DFT results

compound  system  method  remark  harmonic freq. (intensity-weighted avg.) [cm^-1]
bare Si(001) slab with the (2×1) reconstruction  band of the bend of SiH bonded to three Si (2 modes per cell) at the reacting site after the step NH3(g) → NH2* + H* (at the two atoms of one dimer (bare Si and bare Si)), slab model with a cell area of 2.4 nm²  DFT (PBEsol)  the product may have lower forms  584